First-principles data

gas-phase dissociative ionization e⁻ + Co(OMe) → Co⁺ + OCH3 + 2 e⁻ by r²SCAN-D4//ωB97X-D3(BJ) (remark: not checked against measurements; a ground state's spin is unsure) → thermochemical threshold energy at 0 K 10.89 eV
loss of Cl⁻ from InCl3(CO) on gas-phase electron attachment to leave neutral InCl2(CO) by ωB97M-V//ωB97X-D3(BJ) (remark: not checked against measurements) → thermochemical threshold energy at 0 K 0.26 eV
gas-phase ion-pair formation e⁻ + GeH3(NMe2) → GeH3⁻ + NMe2⁺ + e⁻ by CCSD(T)//ωB97X-D3(BJ) (remark: not checked against measurements; a ground state's spin is unsure; the ion is taken intact, though it has a lower isomer) → thermochemical threshold energy at 0 K 10.42 eV
gas-phase dissociative ionization e⁻ + SnHEt3 → SnEt3 + H⁺ + 2 e⁻ by PBE0-D3(BJ)//ωB97X-D3(BJ) (remark: not checked against measurements) → thermochemical threshold energy at 0 K 16.72 eV
gas-phase dissociative electron attachment e⁻ + SiH(NMe2)3 → SiH(NMe2)2 + NMe2⁻ by B2GP-PLYP-D3(BJ)//ωB97X-D3(BJ) (remark: not checked against measurements) → thermochemical threshold energy at 0 K 3.65 eV
the gas-phase dissociative electron attachment e⁻ + AlCpCl2 → AlCl2⁻ + Cp by ωB97M-V//ωB97X-D3(BJ) (remark: not checked against measurements) → thermochemical threshold energy at 0 K 1.09 eV
Cl atom elimination upon electron attachment to isolated C2HCl3 yielding CCl2CH⁻ as fragments held weakly together, parent molecule: trichloroethylene by CCSD(T)//ωB97X-D3(BJ) (remark: not checked against measurements) → thermochemical threshold energy at 0 K 0.95 eV
the gas-phase dissociative electron attachment e⁻ + ClNO2 → ClNO⁻ (as loosely held pieces) + O by ωB97M-V//ωB97X-D3(BJ) (remark: not checked against measurements) → thermochemical threshold energy at 0 K 0.79 eV
the gas-phase dissociative ionization e⁻ + CH2FCHF2 → CH2FCHF + F⁺ + 2 e⁻, parent molecule: 1,1,2-trifluoroethane by CCSD(T)//ωB97X-D3(BJ) → thermochemical threshold energy at 0 K 22.39 eV
gas-phase dissociative electron attachment e⁻ + AlH2(OEt) → AlH2 + OEt⁻ by r²SCAN-D4//ωB97X-D3(BJ) (remark: not checked against measurements) → thermochemical threshold energy at 0 K 3.13 eV
electron-impact ion-pair formation from gas-phase W(CO)2(PH3) producing W(CO)(PH3)⁻ and CO⁺ by CCSD(T)//ωB97X-D3(BJ) (remark: not checked against measurements; some of this molecule's thresholds have a large triples correction) → thermochemical threshold energy at 0 K 15.35 eV
the gas-phase dissociative ionization e⁻ + SbCl2Br → SbClBr + Cl⁺ + 2 e⁻ by PBE0-D3(BJ)//ωB97X-D3(BJ) (remark: not checked against measurements) → thermochemical threshold energy at 0 K 16.29 eV
gas-phase dissociative ionization e⁻ + TiCp(OMe) → Ti(OMe) + Cp⁺ + 2 e⁻ by PBE0-D3(BJ)//ωB97X-D3(BJ) (remark: not checked against measurements; a ground state's spin is unsure) → thermochemical threshold energy at 0 K 12.74 eV
gas-phase ion-pair formation e⁻ + GaHMeCl → GaHCl⁺ + CH3⁻ + e⁻ by PBE0-D3(BJ)//ωB97X-D3(BJ) (remark: not checked against measurements) → thermochemical threshold energy at 0 K 10.75 eV
the gas-phase dissociative electron attachment e⁻ + HfCl3(OSiH3) → HfCl2(OSiH3) + Cl⁻ by ωB97M-V//ωB97X-D3(BJ) (remark: not checked against measurements) → thermochemical threshold energy at 0 K 1.71 eV
gas-phase ion-pair process e + CH2ClCH2Cl → CH2Cl⁺ + CH2Cl⁻ + e, parent molecule: 1,2-dichloroethane by B2GP-PLYP-D3(BJ)//ωB97X-D3(BJ) (remark: not checked against measurements) → thermochemical threshold energy at 0 K 11.77 eV
the gas-phase dissociative ionization e⁻ + SbOF → SbO + F⁺ + 2 e⁻ by B2GP-PLYP-D3(BJ)//ωB97X-D3(BJ) (remark: not checked against measurements) → thermochemical threshold energy at 0 K 21.98 eV
dissociative electron attachment to gas-phase Al(O)H yielding AlH⁻ + O by PBE0-D3(BJ)//ωB97X-D3(BJ) (remark: not checked against measurements) → thermochemical threshold energy at 0 K 4.70 eV
gas-phase dissociative electron attachment e⁻ + BCl(NMe2) → B(NMe2) + Cl⁻ by PBE0-D3(BJ)//ωB97X-D3(BJ) (remark: not checked against measurements) → thermochemical threshold energy at 0 K 0.51 eV
gas-phase ion-pair dissociation e⁻ + Ga(GeH3)Cl2 → Ga(GeH3)Cl⁺ (rearranged) + Cl⁻ + e⁻ by CCSD(T)//ωB97X-D3(BJ) (remark: not checked against measurements) → thermochemical threshold energy at 0 K 7.06 eV
the gas-phase dissociative electron attachment e⁻ + IrCl2(NH2) → IrCl(NH2)⁻ + Cl by B2GP-PLYP-D3(BJ)//ωB97X-D3(BJ) (remark: not checked against measurements) → thermochemical threshold energy at 0 K 1.05 eV
the gas-phase dissociative ionization e⁻ + SnMe2I2 → SnMeI2 + CH3⁺ + 2 e⁻ by B2GP-PLYP-D3(BJ)//ωB97X-D3(BJ) (remark: not checked against measurements) → thermochemical threshold energy at 0 K 12.49 eV
gas-phase reaction e + AsFCl → AsF + Cl⁺ + 2e by r²SCAN-D4//ωB97X-D3(BJ) (remark: not checked against measurements) → thermochemical threshold energy at 0 K 16.42 eV
gas-phase dissociative ionization e⁻ + SiMe(NHMe) → SiMe⁺ + NHMe + 2 e⁻ by ωB97M-V//ωB97X-D3(BJ) (remark: not checked against measurements) → thermochemical threshold energy at 0 K 11.13 eV
the gas-phase dissociative ionization e⁻ + AlCl2(NMe3) → AlCl(NMe3)⁺ + Cl + 2 e⁻ by B2GP-PLYP-D3(BJ)//ωB97X-D3(BJ) (remark: not checked against measurements) → thermochemical threshold energy at 0 K 10.54 eV
gas-phase EI fragmentation pathway W(C2H4)(CO)5 + e⁻ → [W(CO)5]⁺ + C2H4 + 2e⁻ by PBE0-D3(BJ)//ωB97X-D3(BJ) (remark: not checked against measurements) → thermochemical threshold energy at 0 K 9.81 eV
gas-phase dissociative ionization e⁻ + AlMe2I → AlMe2⁺ + I + 2 e⁻ by r²SCAN-D4//ωB97X-D3(BJ) (remark: not checked against measurements) → thermochemical threshold energy at 0 K 9.96 eV
gas-phase dissociative electron attachment e⁻ + Ir(MeCp)(C4H6) → Ir(MeCp)⁻ + 1,3-C4H6, ligand: butadiene by r²SCAN-D4//ωB97X-D3(BJ) (remark: not checked against measurements) → thermochemical threshold energy at 0 K 3.55 eV
gas-phase dissociative electron attachment e⁻ + HNEt2 → NHEt + C2H5⁻, parent molecule: diethylamine by PBE0-D3(BJ)//ωB97X-D3(BJ) (remark: not checked against measurements) → thermochemical threshold energy at 0 K 3.70 eV
gas-phase dissociative ionization e⁻ + Pt(MeCp) → Pt + MeCp⁺ + 2 e⁻ by PBE0-D3(BJ)//ωB97X-D3(BJ) (remark: not checked against measurements; a ground state's spin is unsure) → thermochemical threshold energy at 0 K 10.53 eV
gas-phase dissociative electron attachment e⁻ + MoF5(NHMe) → MoF4(NHMe) + F⁻ by B2GP-PLYP-D3(BJ)//ωB97X-D3(BJ) (remark: not checked against measurements) → thermochemical threshold energy at 0 K 0.03 eV
loss of H⁻ from NH2OH on gas-phase electron attachment to leave neutral H2NO, parent molecule: hydroxylamine by CCSD(T)//ωB97X-D3(BJ) (remark: not checked against measurements) → thermochemical threshold energy at 0 K 2.55 eV